Compound	Space group	System	Functional	Result
SnGeSe2	Pmc21	sheet, 4 layers	rev-vdW-DF2	mean distance to the closest neighbouring atom 2.643 Å; height difference Δz between the highest and lowest atoms 19.72 Å; average interlayer spacing 5.627 Å
monoclinic ordered Hf0.5Ti0.5O2	P21	(001)-oriented surface, 15.2 Å thick film	GGA-PBEsol	mean distance to the closest neighbouring atom 1.942 Å; film thickness measured between the outermost atomic centers 15.39 Å; minimum atomic pair distance r_min 1.823 Å
Bi3SbTe6	Cm	sheet, 2 layers	PBE+D3(BJ)	mean distance to the closest neighbouring atom 3.061 Å; height difference Δz between the highest and lowest atoms 17.64 Å; average interlayer spacing 10.11 Å
MgGeO3	C2/m	(001) surface, 11.8 Å film	GGA-PBE	mean distance to the closest neighbouring atom 1.885 Å; film thickness measured between the outermost atomic centers 10.32 Å; minimum atomic pair distance r_min 1.813 Å
wurtzite aluminum phosphide	-	(10-10)-oriented surface, 6.7 Å thick film	r²SCAN	mean distance to the closest neighbouring atom 2.294 Å; film thickness measured between the outermost atomic centers 4.821 Å; minimum atomic pair distance r_min 2.251 Å
orthorhombic ordered Hf0.5Zr0.5O2	Pmmn	(100)-oriented surface, 5.4 Å thick film	GGA-PBEsol	mean distance to the closest neighbouring atom 2.067 Å; film thickness measured between the outermost atomic centers 3.784 Å; minimum atomic pair distance r_min 2.023 Å
1T-niobium disulfide	-	2D sheet, layer count 5	PBE+D3(BJ)	mean distance to the closest neighbouring atom 2.470 Å; height difference Δz between the highest and lowest atoms 26.07 Å; average interlayer spacing 5.739 Å
hexagonal Al4P2S3	P-6m2	(11-20)-oriented surface, 7.5 Å thick film	GGA-PBE	mean distance to the closest neighbouring atom 2.291 Å; film thickness measured between the outermost atomic centers 8.705 Å; minimum atomic pair distance r_min 2.257 Å
HfSnO4	P21/m	(010) surface, 3.4 Å film	GGA-PBEsol	mean distance to the closest neighbouring atom 1.980 Å; film thickness measured between the outermost atomic centers 2.895 Å; minimum atomic pair distance r_min 1.929 Å
InI	-	(010) film, about 12 Å thick, with Na for the outermost In	GGA-PBEsol	mean distance to the closest neighbouring atom 3.173 Å; height difference Δz between the highest and lowest atoms 9.431 Å; substituent–host NN distance in the slab 3.001 Å
trigonal InAl2P3	P3m1	2D sheet, layer count 2	rVV10	mean distance to the closest neighbouring atom 2.558 Å; height difference Δz between the highest and lowest atoms 20.23 Å; average interlayer spacing 11.17 Å
orthorhombic copper antimony disulfide	Pmn21	(100)-oriented surface, 3.9 Å thick film	GGA-PBEsol	mean distance to the closest neighbouring atom 2.345 Å; film thickness measured between the outermost atomic centers 2.417 Å; minimum atomic pair distance r_min 2.188 Å
fluorite strontium fluoride	Fm-3m	(110)-oriented surface, 10.0 Å thick film	LDA	mean distance to the closest neighbouring atom 2.405 Å; film thickness measured between the outermost atomic centers 7.989 Å; minimum atomic pair distance r_min 2.362 Å
rhombohedral Ba2ScTaS6	R-3	(11-20)-oriented surface, 3.5 Å thick film	GGA-PBE	mean distance to the closest neighbouring atom 2.509 Å; film thickness measured between the outermost atomic centers 2.567 Å; minimum atomic pair distance r_min 2.344 Å
MoReS4	Pmma	sheet, 2 layers	PBE+D3(BJ)	mean distance to the closest neighbouring atom 2.387 Å; height difference Δz between the highest and lowest atoms 9.345 Å; average interlayer spacing 6.044 Å
tetragonal In2AlAs3	I-4m2	(100)-oriented surface, 8.5 Å thick film	GGA-PBE	mean distance to the closest neighbouring atom 2.566 Å; film thickness measured between the outermost atomic centers 7.004 Å; minimum atomic pair distance r_min 2.456 Å